The (S_N + Sc_Ga) complex in GaN (gallium nitride) (charge +1, atom: S with 3 Ga at 2.25 to 2.26 Å and 1 Sc at 2.48 Å, part of the defect) was studied in r2SCAN ΔSCF (remark: such values missed their lab check, which had only other elements), where its S 2p core-level binding energy shift relative to substitutional S on the N site in charge state +1 equals -0.25 eV, its initial-state term of ΔEB(S 2p) (reference: S on the N site, defect charge +1) equals -0.28 eV and its final-state component of the S 2p CLS (vs. S_N with q = +1) equals 0.03 eV.

A Ga atom (bonded to 4 O; 3.73 Å from the defect) at an O vacancy (charge +2; the missing O was bonded to 1 In and 2 Ga; nearest metals In at 2.4 Å, Ga at 2.9 Å, In at 3.3 Å, Ga at 3.4 Å and Ga at 3.5 Å) in amorphous In-Ga oxide (In:Ga = 1:1) was studied in HSE06 on r2SCAN geometries (remark: such values missed their lab check; a learned potential made the glass; includes a lasting rearrangement of the glass), where its ⁷¹Ga quadrupole coupling constant (C_Q) equals 8.9 MHz.

Within HISS, the fluorine–oxygen-vacancy complex in the vicinity of the Si(001)–HfO2 interface (d = 2.7 Å from interface 1 (upper Si(001)/a-HfO2 interface) into amorphous HfO2) (remark: one site in one model; a nearby site is lower; a lower state of another sort isn't counted; a lower structure may be missing; not checked against measurements) is found to have a binding energy Eb with respect to a free F atom (EF at the Si VBM, Eb > 0 if bound) of 5.12 eV, an energy gained on binding a free fluorine atom when the Fermi level lies at silicon mid-gap of 5.82 eV and a binding energy relative to an isolated F atom with the Fermi level at the Si conduction band minimum (positive = bound) of 6.53 eV.

Within r2SCAN meta-GGA, a Zn atom (bonded to 4 O; 3.97 Å from the defect) at an O vacancy (charge +2; the missing O was bonded to 4 Zn; nearest metals Zn at 1.9 Å, Zn at 2.0 Å, Zn at 2.2 Å, Zn at 2.5 Å and Zn at 3.4 Å) in a-In–Ga–Zn–O with cation ratio In:Ga:Zn = 1:1:4 (remark: not checked against measurements; a learned potential made the glass; includes a lasting rearrangement of the glass; without the cell's charged background, about 0.2 eV higher per unit of positive charge; with the core hole its sign may differ) is found to have an initial-state zinc 1s core-electron binding energy minus its mean value in the film without defects of 0.19 eV and a Zn 1s BE shift (initial state only, same atom, defective minus pristine) of 0.12 eV.

the encounter complex for gas-phase conversion of MoH2Cl3 and AlH3 into MoH3Cl2 and AlH2Cl by ligand exchange (doublet state) was studied in ωB97M-V//ωB97X-D3(BJ) (remark: not checked against measurements), where its enthalpy minus the summed enthalpies of the isolated reactants, all at 298 K equals -78.9 kJ/mol.

Within PBEsol ΔSCF on r2SCAN+rVV10 geometries, a C atom (bonded to O and Co, and to Ta of the surface; one of 4 alike) of intact adsorbed dicobalt hexacarbonyl tert-butylacetylene on adsorbate-free cubic-phase TaN(100) with structural distortion (coverage 0.65 × 10¹⁴ cm⁻²) (remark: its lab check passed, but had no case like this; the thin slab distorts; the surface is metastable, as it has a lower form; a lower magnetic state wasn't used; partly dissociated, with a bond stretched by over 18%; the slab is probably too thin, so it may be 0.4 eV off) is found to have a binding energy of the C 1s photoemission line (zero at the Fermi level, calibrated using one measured line) of 285.10 eV.

Within rev-vdW-DF2, atomic H on Rh(211) pre-covered by 1,1,1,5,5,5-hexafluoropentane-2,4-dionate at 2.2 per nm² (1.78 nm² cell, hfac: hexafluoroacetylacetonate) (remark: this method missed its lab check on clean surfaces; the layer rearranges into a lower form than its reference; the search may have missed a lower arrangement of the layer; the clean surface's cell may differ in width) is found to have an adsorption energy relative to that on the clean surface (positive = destabilized) of 0.11 eV.

Within CCSD(T)//ωB97X-D3(BJ), the gas-phase protolysis InClI2 + HI → InI3 + HCl (remark: the same calculation in ωB97M-V missed its lab check on activation energies; its basis overbinds saddles with such heavy atoms, so the barrier is probably too low) is found to have a 298 K activation enthalpy for the singlet channel measured from the separated-reactant asymptote of -17.4 kJ/mol.

Within PBE0-D3(BJ)/SMD//B3LYP-D4, the aqueous cleavage of the Si-C bond of SiF3-CH(SiH3)2 (a cluster model of SiC or SiCO) by water (3 further explicit waters, in pure water, associative path) (remark: this method missed its lab check; a structure keeps a stray imaginary mode) is found to have a ΔG(separated reactants → product complex) at 25 °C of -49.4 kJ/mol.

CCCH2O on the (100) surface of iridium was studied in rev-vdW-DF2, where its net Bader charge of the adsorbate equals -0.87 e, its work function shift on adsorption at 1 adsorbate per 1.19 nm² equals -0.47 eV and its highest unscaled harmonic adsorbate frequency ω_max equals 2974 cm⁻¹.

Within PBEsol ΔSCF on r2SCAN+rVV10 geometries, an N atom (in a molecule with no bond to the surface; bonded to 2 C and Sn; one of 3 alike) of intact adsorbed Sn(NMe2)4 on silylated SiO2 (α-cristobalite, (101) face) with 2.4 –OSi(CH₃)₃ and 2.4 residual OH per nm² (coverage 0.61 × 10¹⁴ cm⁻²) (remark: its lab check passed, but had no case like this; one of several forms of this termination; at best metastable, as a reacted form is lower) is found to have a N 1s binding energy (referenced to the vacuum level of the adsorbate-free surface, calibrated to one measured line) of 402.95 eV.

Within PBEsol ΔSCF on r2SCAN+rVV10 geometries, a C atom (in C10H24N3W; bonded to 3 H and C; 4.8 Å above the adsorbate-free surface's top heavy atom; one of 3 alike) of the adsorbed product of the step O-H* + W(NtBu)2(NMe2)2 → O-W(NtBu)2(NMe2)* + HNMe2 on hydroxylated (-111) face of monoclinic-phase HfO2 bearing 2.3 terminal and 2.3 bridging OH groups per square nanometer (coverage 0.76 × 10¹⁴ cm⁻²) (remark: its lab check passed, but had no case like this; the product may have lower forms) is found to have a C 1s binding energy (referenced to the vacuum level of the adsorbate-free surface, calibrated to one measured line) of 290.00 eV.

the reaction Al(CH3CH(CH2)CH3)2(Me-amd)* → Al(CH3CH(CH2)CH3)2* + Me-amd* on Al/Cu-terminated θ-CuAl2(101) (Me-amd: N,N'-dimethylacetamidinate) was studied in rev-vdW-DF2 (remark: this method missed its lab check), where its forward activation barrier from the adsorbed reactant equals 0.27 eV and its ETS − E(gas-phase reactant) equals -1.31 eV.

Within HSE06 (partly with r2SCAN force constants) + T-matrix, Mn_Si in zinc blende Ge0.5Si0.5 (space group F-43m) (ordered supercell, q = 0, 3 unpaired spins) (remark: not checked against measurements; leaves out scattering by the defect's spin or reorientation; rough, as its electronic state depends on the k-points; the real, disordered material conducts heat much less well) is found to have a lowest resonant phonon-scattering frequency, sharp or broad, from the scattering phase shifts of 1.9 THz.

H interstitial near SiO2 on both polar faces of Al0.25Ga0.75N (3.6 Å into the amorphous SiO2 from interface 1, the metal face, (0001), of Al0.25Ga0.75N against SiO2, bonded to 1 O at charge +1, bonded to 1 Si at charge -1, Fermi level at the VBM of Al0.25Ga0.75N, against H2 molecules) was studied in r2SCAN meta-GGA (remark: one site in one model; its depth differs with its charge; not checked against measurements), where its E_form(q = +1) equals -1.63 eV.

A Ga atom (bonded to 4 O; 3.76 Å from the defect) at an O vacancy holding one H (charge -1; as H on metal; the missing O was bonded to 1 Ga and 3 Zn; nearest metals Zn at 1.5 Å, Ga at 1.7 Å, Zn at 2.0 Å, Zn at 2.3 Å and Ga at 3.5 Å) in a-In–Ga–Zn–O with cation ratio In:Ga:Zn = 1:3:6 was studied in HSE06 on r2SCAN geometries (remark: such values missed their lab check; a learned potential made the glass; metals trap two of the electrons, and in HSE06 such forms are almost never as stable as charge +1), where its ⁷¹Ga quadrupole coupling constant (C_Q) equals 20.3 MHz.